{"compound": "a 5-layer stack of WS2 in AbA BcB AbA BcB AbA stacking", "system": "sites lettered from the bottom, anions in capitals", "method": "r2SCAN+rVV10", "remark": "not checked against measurements", "E_VBM(Γ) − E_vac (top side) [eV]": -5.291, "fraction of the VBM probability density in layer 1 from the bottom [%]": 6, "fraction of the VBM probability density in layer 2 from the bottom [%]": 27, "fraction of the VBM probability density in layer 3 from the bottom [%]": 35, "fraction of the VBM probability density in layer 4 from the bottom [%]": 27, "fraction of the VBM probability density in layer 5 from the bottom [%]": 6}
{"compound": "zeta-niobium pentoxide", "system": "interstitial Mo atom", "method": "r2SCAN", "remark": "this charge state isn't settled", "Bader charge on Mo for defect charge state q = +3 [e]": 2.12, "Bader charge on Mo for defect charge state q = +2 [e]": 1.98}
{"compound": "amorphous InGaZnO4", "system": "Ga atom (bonded to 4 O; 3.93 Å from the defect) at interstitial H (charge -1; as a hydroxyl; nearest metals Ga at 2.4 Å, Zn at 2.7 Å, In at 2.7 Å, Ga at 2.9 Å and Ga at 3.0 Å)", "method": "LAK on r2SCAN geometries", "remark": "such values missed their lab check; a learned potential made the glass; metals trap two of the electrons, and in HSE06 such forms are almost never as stable as charge +1; includes a lasting rearrangement of the glass", "⁷¹Ga QCC (C_Q) [MHz]": 16.0}
{"compound": "beta-silicon nitride", "system": "substitutional Sb on the N site, at the N site with 3 Si neighbors (average distance 1.74 Å), spin moment 1 μB in the +3 charge state and 0 μB in the +2 charge state, with the +2 charge state in a metastable structure", "method": "HSE06", "remark": "it has rearranged away from the named sites; such values missed their lab check", "lattice relaxation energy in charge state +3, starting from the relaxed structure of charge state +2 [eV]": 0.79, "Huang-Rhys parameter for charge state +3, from the relaxed geometry of charge state +2": 19, "ħω_eff, charge state q = +3, along the +3/+2 configuration coordinate [meV]": 33, "lattice relaxation energy in charge state +2, starting from the relaxed structure of charge state +3 [eV]": 0.84, "Huang-Rhys parameter for charge state +2, from the relaxed geometry of charge state +3": 19, "ħω_eff, charge state q = +2, along the +3/+2 configuration coordinate [meV]": 36}
{"compound": "CH2N(CH2)CH2C(CH2)O(ads) → CH2C(CH2)O(ads) + CH2NCH2(ads) on Cu(111)", "method": "RPBE//rev-vdW-DF2", "forward activation barrier from the adsorbed reactant [eV]": 1.03}
{"compound": "acac* + O* → CH3C(O)CHC(CH2)O* + OH* on the Mo(111) surface", "system": "acac: acetylacetonate", "method": "r2SCAN+rVV10//rev-vdW-DF2", "remark": "the same calculation in rev-vdW-DF2 missed its lab check", "ΔE‡ from the separately adsorbed reactants [eV]": 0.81}
{"compound": "bare Ru(0001)", "system": "reaction Ru(dmbd)(CO)3 → C9H9O3Ru* + H* (by C-H scission; Ru(dmbd)(CO)3 = tricarbonyl(2,3-dimethylbutadiene)ruthenium) at a full inhibitor layer of acetylacetone (enol) (bound by Hacac → C5H7O2* + ½ H2; 2.5 per nm²), 1.57 nm² cell", "method": "r2SCAN+rVV10", "remark": "an unconfirmed saddle; its electronic state is in doubt", "transition-state C–H distance (reacting atoms) [angstrom]": 1.95, "transition-state H–Ru distance (reacting atoms) [angstrom]": 1.78, "transition-state C–Ru distance (reacting atoms) [angstrom]": 3.71}
{"compound": "bare monoclinic HfO2(-111)", "system": "one impact of a neutral 25 eV Cl atom, incident along the normal, aimed at a point 0.1 Å from the highest Hf atom, on a line that passes 1.69 Å from O at the top and 0.10 Å from Hf 0.9 Å below the top, slab at 0 K, depths below the host's highest atom, negative above it", "method": "r2SCAN molecular dynamics", "remark": "one trajectory, not a mean", "distance from the projectile to the nearest atom at 33.9 fs [angstrom]": 1.87, "distance from the projectile to the nearest atom at 42.1 fs [angstrom]": 2.38, "distance from the projectile to the nearest atom at 50.1 fs [angstrom]": 2.76, "distance from the projectile to the nearest atom at 58.3 fs [angstrom]": 3.19}